Formula, Symmetry, Case, Method, Remark, Result
CaTiIr2, P4/mmm, -, HSE12, -, average DOS within approximately ±0.2 eV of the Fermi level 0.269 states/eV per atom
HfPdSc₂, P4/mmm, -, PBEsol, -, average DOS within approximately ±0.2 eV of the Fermi level 1.102 states/eV per atom; avg. Fermi velocity v_F 3.124 10⁵ m/s; polycrystalline shear modulus in the Voigt-Reuss-Hill approximation 42.72 GPa; E_Hill 111.7 GPa; c11 155.6 GPa; c12 67.23 GPa
Cu₄GeMg₂Zr, P4/mmm, -, r²SCAN, -, average DOS within approximately ±0.2 eV of the Fermi level 0.361 states/eV per atom
Fe7Al2, P-3m1, +1.2% biaxial strain in the (0001) plane, HSE12s, -, average DOS within approximately ±0.2 eV of the Fermi level 0.457 states/eV per atom; degree of spin polarisation around E_F -48.84 %; highest spin moment of any atom 3.340 μ_B; energy relative to the unstrained structure 0.018 meV per atom; ⟨σ_∥⟩ (tension positive) 0.393 GPa
LaScNi2Sn2, P-3m1, at 2 GPa, PBEsol, -, average DOS within approximately ±0.2 eV of the Fermi level 0.478 states/eV per atom
Al₅As₂N₂Sb, R3m, -, r²SCAN, doubtful, average DOS within approximately ±0.2 eV of the Fermi level 0.173 states/eV per atom
S₂Se₂VW, Cm, on the lattice of MoWS2Se2, r²SCAN+SOC, -, average DOS within approximately ±0.2 eV of the Fermi level 0.473 states/eV per atom
Sc3Pd2Zn, P4/mmm, -, PBEsol, -, average DOS within approximately ±0.2 eV of the Fermi level 0.645 states/eV per atom